Computed values

Within optB88-vdW//rev-vdW-DF2, the reaction CH4* → CH3* + H* on Rh(111) (remark: the same calculation in rev-vdW-DF2 missed its lab check) is found to have an energy barrier for the surface reaction from the adsorbed initial state of 0.72 eV and a transition-state energy relative to the gas-phase reactant of 0.53 eV.

Within r²SCAN, an O atom (bonded to 2 In and 1 Ga; to 3 In without the defect; 2.73 Å from the defect) at an O vacancy holding one H (charge -1; as H on metal; the missing O was bonded to 3 In; nearest metals In at 1.5 Å, In at 2.2 Å, Ga at 2.5 Å, In at 2.7 Å and In at 3.5 Å) in amorphous oxide with a metal composition of In:Ga:Zn = 3:1:2 (remark: not checked against measurements; a learned potential made the glass; it may ionize in a larger cell; metals trap two of the electrons, and in HSE06 such forms are almost never as stable as charge +1; includes a lasting rearrangement of the glass; without the cell's charged background, about 0.2 eV higher per unit of positive charge; with the core hole its sign may differ) is found to have an O 1s binding energy shift in the initial-state approximation, relative to the O mean in the pristine film of -0.58 eV and a ΔE<sub>B</sub>(O 1s, initial state) with respect to the same site in the defect-free cell of 0.13 eV.

Within rev-vdW-DF2, *Ru(OH) → *Ru + *OH on Ru(0001) (remark: this method missed its lab check) is found to have an energy barrier for the surface reaction from the adsorbed initial state of 0.83 eV.

A nitrogen-for-sulfur substitution in 1T-HfS<sub>2</sub> (P-3m1, no. 164) was studied in HSE06 + a hydrogenic model with r2SCAN's band mass (remark: not converged with the cell's size; not checked against measurements), where its E(0/-) - E<sub>VBM</sub> equals 0.03 eV and its E<sub>CBM</sub> - E(0/-) equals 1.80 eV.

Si substituting for Ta in amorphous TaC (mean over sites) was studied in PBEsol on r2SCAN geometries (remark: not checked against measurements; a learned potential made the glass), where its site-substitution energy against elemental bulk Si and Ta equals 2.62 eV.

Within HSE06-D3(BJ)//r2SCAN+rVV10, HfCl4 adsorbed on a full inhibitor layer of HCOOH (bound by HCOOH + OH* → CHO2* + H2O; 6.7 per nm²), less one molecule per cell, on amorphous HfO<sub>2</sub> film surface with an areal OH density of 6.7/nm² (1.19 nm² cell) (remark: not checked against measurements; one patch of a glass that a learned potential made) is found to have a molecular adsorption energy (negative if bound) of -1.38 eV.

SiCl3I adsorbed on Si-terminated HfSi(210) (axes b < c < a) was studied in r2SCAN+rVV10//rev-vdW-DF2 (remark: the same calculation in rev-vdW-DF2 missed its lab check on binding energies; an adsorbate has partly split), where its free energy of adsorption with harmonic vibrational contributions at 200 °C and 10 Pa equals -0.80 eV, its free energy of adsorption with harmonic vibrational contributions at 300 °C and 10 Pa equals -0.55 eV and its free energy of adsorption with harmonic vibrational contributions at 400 °C and 10 Pa equals -0.30 eV.

an intermediate of the gas-phase ligand exchange Rh(C2H4)2(acac) + Al(CH3)3 → Rh(C2H4)2(CH3) + Al(acac)(CH3)2 (singlet, with both the old and the new bonds; acac: acetylacetonate) was studied in ωB97X-D3(BJ), where its entropy with respect to the infinitely separated reactants (298 K, 1 bar) equals -190.4 J/(mol K), its rhodium–aluminum interatomic distance for the additional bond joining the reactants equals 2.69 Å, its Rh–Al Mayer BO (additional inter-reactant bond) equals 0.24 and its Hirshfeld charge of the first reactant fragment equals 0.17 e.

Ni on Si's site paired with one Si vacancy in Ni2Si (Pnma) was studied in GGA-PBEsol (remark: the same calculation in r2SCAN missed its lab check on diffusion in compounds), where its b-axis migration barrier equals 1.09 eV, its activation energy Q for diffusion ∥ b, defect formation energy plus migration barrier, stoichiometric compound at 300 °C equals 3.16 eV and its migration barrier along the b axis relative to the lowest metastable state on the path equals 1.05 eV.

Within r2SCAN-D4/SMD//B3LYP-D4, the aqueous cleavage of the Si-O bond of Si(OH)3-OSiF3 (a cluster model of SiO2) by HF with H3O⁺ (3 further explicit waters, etchant at 1 mol/L, its parts already together, associative path) (remark: this method missed its lab check; the change with temperature is unreliable) is found to have a log₁₀(k<sub>TST</sub>/s⁻¹) per bond (80 °C, [preassociated etchant] = 1 M) of 4.6.

Within HSE06 at r2SCAN's lattice, a boron-for-silicon substitution next to a carbon-for-oxygen substitution in low quartz (SiO<sub>2</sub>) (charge 0, C1 symmetry, local vibrational mode: the 3rd highest of 3, in a phonon gap) (remark: its lab check passed, but had no case like this; may lie within the host's longitudinal optical band) is found to have a harmonic frequency ω of 902 cm-1.

the gas-phase reaction Ta(N(CH3)2)5 → TaH(N(CH3)2)4 + CH3NCH2 was studied in transition-state theory on ωB97M(2)//PBE0-D3(BJ) with Lindemann falloff (remark: the same calculation in ωB97M-V missed its lab check on main-group rates; the saddle lies below the separated products), where its log10(k<sub>uni</sub>/s⁻¹) at 300 °C, 100 Pa N<sub>2</sub> buffer gas equals -0.7.